Calculated properties

formula; system; functional; remark; result
α-cristobalite SiO2(101) with a single-silanol density of 4.9 nm⁻²; band of the Si-H stretch of SiH3 bonded to O (2 modes per cell) at the reacting site after the step Hf-O-H* + SiH3(NiPr2) → Hf-O-SiH3* + HNiPr2 (earlier: HfCl4 binds at O-H and loses Cl as HCl, then H2O replaces the grafted group's Cl with OH, releasing HCl (three times)), computational cell 1.6 nm² in area; DFT (PBEsol); "not checked against measurements; the product may have lower forms"; infrared band strength per cell for out-of-plane polarisation 37 km/mol
β-Si3N4(0001) surface terminated with 6.0 NH2 and 6.0 NH per nm²; band of the N-H stretch of weakly hydrogen-bonded NH bonded to two Si (3 modes per cell) at the reacting site before the step N-H* + Hf(OMe)4 → N-Hf(OMe)3* + MeOH, computational cell 1.5 nm² in area; DFT (PBEsol); not checked against measurements; infrared band strength per cell for out-of-plane polarisation 56 km/mol
H-covered Si(001)-2×1; "band of the Ge-B stretch of BH2 bonded to two Ge (mixed with the skeletal bend at GeH bonded to B, Ge and two Si; the higher in wavenumber of 2 such; one mode per cell) at the reacting site after the step BH3(g) + H* → BH2* + H2(g) (at a surface Ge atom next to Ge), 2.4 nm² cell"; DFT (PBEsol); "not checked against measurements; the product may have lower forms"; infrared band strength per cell for out-of-plane polarisation 0.4 km/mol
clean AlN(10-10); band of the scissor of NH2 bonded to Al and N (one mode per cell) at the reacting site after the step N2H4(g) → N2H3* + H* (at two bonded surface atoms (bare Al and bare N)), computational cell 1.2 nm² in area; DFT (PBEsol); "not checked against measurements; the product may have lower forms; rough, from few k-points"; in-plane infrared intensity Ix + Iy per cell 1.3 km/mol
otherwise H-passivated (110) surface of Ge; band of the bend of GeH bonded to three Ge (6 modes per cell) at the reacting site after the step H2S(g) → SH* + H* (at two bonded surface atoms (bare Ge and bare Ge)), computational cell 1.4 nm² in area; r2SCAN+rVV10; "not checked against measurements; this method's intensities are noisy on Si and Ge, and weak ones by twofold or more; the product may have lower forms"; infrared band strength per cell for out-of-plane polarisation 4.5 km/mol
hydroxylated monoclinic HfO2(-111), with 2.3 terminal OH, 2.3 bridging OH and 2.3 H2O per nm²; band of the Hf-O stretch of OH bonded to Hf (3 modes per cell), 1.3 nm² cell; rev-vdW-DF2; "not checked against measurements; less sure, as it couples to atoms that were held"; infrared band strength per cell for out-of-plane polarisation 42 km/mol
hydroxylated α-Al2O3(0001), with 15.3 bridging OH per nm²; "band of the bend of OH bonded to two Al (the highest in wavenumber of 4 such; one mode per cell) at the reacting site after the step O-H* + MoOCl4 → O-MoOCl3* + HCl, 1.4 nm² cell"; rev-vdW-DF2; "not checked against measurements; the product may have lower forms"; infrared band strength per cell for out-of-plane polarisation 17 km/mol
hydroxylated (010) β-Ga2O3 (OH coverage: 5.8 nm⁻² terminal, 5.8 nm⁻² bridging); "band of the bend of OH bonded to two Ga (mixed with the bend of OH bonded to Ga; the 5th highest in wavenumber of 6 such; 5 modes per cell), computational cell 1.4 nm² in area"; DFT (PBEsol); "not checked against measurements; rough, from few k-points"; in-plane infrared intensity Ix + Iy per cell 580 km/mol